Computed values

N12 gives Ta2PtSiGe (space group No. 87) an average DOS within approximately ±0.4 eV of the Fermi level of 0.525 states/eV per atom.
When unstrained AgAlSe2 (chalcopyrite, I-42d) is measured, the band gap is 2.55 eV. hybrid DFT (HSE06) predicts that chalcopyrite AgAlSe2 (space group No. 122) (-0.5% uniaxial strain along [001]) has a calculated minimum vertical band gap of 2.329 eV, a median of the energy distribution of optical transitions of 6.602 eV, an E_strain of 0.063 meV atom⁻¹ and a uniaxial stress σ (positive in tension) of -0.147 GPa.
DFT (r2SCAN) predicts that NiRh3Co4 (space group No. 99) (-2.25% uniaxial strain along [110], other dimensions held) has a net magnetization of 1.25 μB per atom.
TM gives CuHfF6 (space group No. 148) a net magnetization of 0.12 μB per atom.
SOGGA gives MnPt2Al4 (space group No. 166) an average DOS within approximately ±0.2 eV of the Fermi level of 0.672 states/eV per atom, a spin polarization ratio near the Fermi energy of -76.03 % and a maximum local spin moment of 2.097 Bohr magnetons.
MACE-MPA-0 (machine-learned potential) gives BaVMnP2 (space group No. 5) a B_0 of 67 GPa.
DFT (r2SCAN) predicts that Pb3Zn2S2Te3 (space group No. 44) (on the lattice of Cd3Zn2S2Te3) has a ⟨d_NN⟩ of 2.560 Å and a ⟨d_NN⟩ (Pb site, 4-fold coordination) of 2.861 Å.
GW (G₀W₀@HSE06) predicts that CuNbS3 (space group No. 148) has a lowest photon energy hν with α ≥ 10 μm⁻¹ of 0.929 eV, an optical reflectance for 589 nm light of 51.11 %, a refractive index at 589 nm of 3.055, a k (589 nm) of 2.924, a refractive index at 193 nm of 1.787 and a k (193 nm) of 1.651.
MACE-MPA-0+D3(BJ) (machine-learned potential) predicts that Bi4Zr3O12 (space group I4/mmm) has a formation energy of -2.28 eV atom⁻¹.
hybrid DFT (HSE06) predicts that In2Al4As5Bi (space group No. 156) (-1.5% biaxial strain in the (0001) plane) has a calculated band gap of 0.45 eV.
PET-OMat-S (machine-learned potential) gives FeNi5As (space group P4/mmm) (at 5 GPa) a volume per atom of 11.8 Å^3/atom.
Experimentally, HfO2 (P21/c) has a band gap of 6.0 eV (monoclinic, approximate). hybrid DFT (HSE06) gives baddeleyite-type HfO2 a calculated band gap of 5.70 eV.